Within PBEsol ΔSCF on r2SCAN geometries, Be replacing Ga complexed with Ge replacing Ga in β-Ga<sub>2</sub>O<sub>3</sub> (charge 0, on the Ga site with 4 O at 1.84 to 1.87 Å, atom: Be with 4 O at 1.64 to 1.78 Å, part of the defect) (remark: such values missed their lab check, which had only other elements) is found to have a core-level Be 1s binding-energy shift (relative to Be on Ga's site at charge -1) of 0.55 eV.